Simulation summary

rev-vdW-DF2 predicts that few-layer MoS2 (5 layers, AbA BaB AcA BaB AbA stacking order) (sites lettered from the bottom, anions in capitals) (remark: not checked against measurements) has an average electrostatic potential at the atoms of layer 2 relative to those of layer 1 (layers numbered from the bottom) of 8.9 mV, an average electrostatic potential at the atoms of layer 3 relative to those of layer 2 (layers numbered from the bottom) of -60.0 mV, an average electrostatic potential at the atoms of layer 4 relative to those of layer 3 (layers numbered from the bottom) of 60.0 mV and an average electrostatic potential at the atoms of layer 5 relative to those of layer 4 (layers numbered from the bottom) of -8.9 mV. rev-vdW-DF2 predicts that a 5-layer stack of WS2 in AbA BcB AbA CaC AbA stacking (sites lettered from the bottom, anions in capitals) (remark: not checked against measurements) has an average electrostatic potential at the atoms of layer 2 relative to those of layer 1 (layers numbered from the bottom) of -51.4 mV, an average electrostatic potential at the atoms of layer 3 relative to those of layer 2 (layers numbered from the bottom) of 60.3 mV, an average electrostatic potential at the atoms of layer 4 relative to those of layer 3 (layers numbered from the bottom) of 60.7 mV and an average electrostatic potential at the atoms of layer 5 relative to those of layer 4 (layers numbered from the bottom) of -68.5 mV. r2SCAN+rVV10 predicts that 5-layer WSe2 with AbA BcB CaC AbA BcB stacking (sites lettered from the bottom, anions in capitals) (remark: not checked against measurements) has an average electrostatic potential at the atoms of layer 2 relative to those of layer 1 (layers numbered from the bottom) of -40.1 mV, an interlayer charge transfer (electrons moving from layer 1 up to layer 2) of 1.34 ×10¹² cm⁻², an average electrostatic potential at the atoms of layer 3 relative to those of layer 2 (layers numbered from the bottom) of -48.6 mV, an interlayer charge transfer (electrons moving from layer 2 up to layer 3) of 1.44 ×10¹² cm⁻², an average electrostatic potential at the atoms of layer 4 relative to those of layer 3 (layers numbered from the bottom) of -49.1 mV and an interlayer charge transfer (electrons moving from layer 3 up to layer 4) of 1.45 ×10¹² cm⁻². r2SCAN+rVV10 predicts that a 5-layer stack of BN in Ab Ba Ab Ba Ab stacking (sites lettered from the bottom, anions in capitals) (remark: not checked against measurements) has an average electrostatic potential at the atoms of layer 2 relative to those of layer 1 (layers numbered from the bottom) of 26.2 mV, an interlayer charge transfer (electrons moving from layer 1 up to layer 2) of -0.17 ×10¹² cm⁻², an average electrostatic potential at the atoms of layer 3 relative to those of layer 2 (layers numbered from the bottom) of 1.9 mV, an interlayer charge transfer (electrons moving from layer 2 up to layer 3) of -0.01 ×10¹² cm⁻², an average electrostatic potential at the atoms of layer 4 relative to those of layer 3 (layers numbered from the bottom) of -1.9 mV and an interlayer charge transfer (electrons moving from layer 3 up to layer 4) of 0.01 ×10¹² cm⁻².